Calculated properties

| Crystal | Case | Method | Remark | Nuclear quadrupole coupling constant C_Q of ¹⁷O [MHz] | EFG asymmetry parameter η |
|---|---|---|---|---|---|
| low-density non-crystalline InGaZnO4 (mass density 4.75 g/cm³) | O atom (bonded to 2 In and 1 Ga; 2.42 Å from the defect) at interstitial H (charge +1; as a hydroxyl; nearest metals Zn at 2.6 Å, In at 2.6 Å, In at 2.7 Å, Ga at 3.3 Å and Ga at 3.6 Å) | DFT-r2SCAN | such values missed their lab check; a learned potential made the glass; includes a lasting rearrangement of the glass | 3.82 | 0.20 |